KAs4O6I (P6/mmm, No. 191) / optB86b-vdW / net spin moment 0.00 μB per atom
Si: the Si(001) surface with 2 Sn and 1 H added, structure 6d83c8 / PBEsol / energy relative to the starting structure -0.45 eV
CdCl2 (R-3m, No. 166), (0001) facet, against: Si / band alignment (HSE06, as a correction to r2SCAN+rVV10) / HSE06 conduction band offset relative to silicon 0.44 eV / HSE06 hole injection barrier from silicon 3.36 eV / minimum band offset relative to silicon (HSE06) 0.44 eV
Mg2(acetylenedicarboxylate)(terephthalate)(dabco) / PBE-D3 / binding energy E_b of adsorbed NF3 17.2 kJ mol⁻¹ / binding energy E_b of adsorbed CHF3 37.2 kJ mol⁻¹ / mass density 0.719 g/cm3 / diameter of the largest sphere that can pass through the pores 5.8 Å
Pt2Pr3 (R-3, No. 148) / DFT (r2SCAN) / ΔH_f -1.01 eV per atom
Tl2Cu2SiSe4 (Ibam), (110) surface / HSE06, with the vacuum from r2SCAN+rVV10 / ionisation energy calculated with HSE06 5.07 eV / EA (HSE06, most stable surface) 3.95 eV
K4Ca(CN2)3 (Im-3m) / hybrid DFT (HSE06) / ΔH_f -0.55 eV per atom
Bi2LiKO6 (P-31m, No. 162) / DD-r2SCANH with spin-orbit coupling / lowest direct band-to-band transition energy minus band gap in DD-r2SCANH 0.14 eV
LiBrO3 (P2_13, No. 198) / DFT (r2SCAN) / mass density 3.54 g/cm3 / formation energy with respect to competing phases 107 meV atom⁻¹ / energy of cohesion 2.89 eV per atom [experimental value: LiBrO3 (phase not stated): density 3.62 g/cm³ (298 K, pycnometry)]
Pt2SmSi2 (P4/nmm, No. 129) / DFT (r2SCAN) / cell volume per atom 17.5 Å³ per atom
anion-first junction between MgZnSe2 and underlying GaAs held at +0% strain / DFT (PBEsol) / strain magnitude in the barrier 2.16 %
IrOsThSiP (P4/nmm, No. 129) / DFT (r2SCAN) / net spin moment 0.00 μB per atom
CsAsO2 (Pbcm, No. 57) / r2SCAN+rVV10 / net spin moment 0.00 μB per atom
Pt3B (Cm), (001) surface / DFT (r2SCAN) / E_ads(S) with this run's functional -0.98 eV
1600 °C-grown diamond (C) B-doped to 10^18.5 cm⁻³ / r2SCAN (remark: an upper limit) / log10 of the number of compensating elementary charges per cm³ 12
EuPb2As2 (P-3m1) / r2SCAN+rVV10 / mass density 7.97 g/cm3 / formation energy with respect to competing phases 11 meV atom⁻¹ / energy of cohesion 3.63 eV per atom / total density of states (TDOS) at E_F 0.14 per eV per atom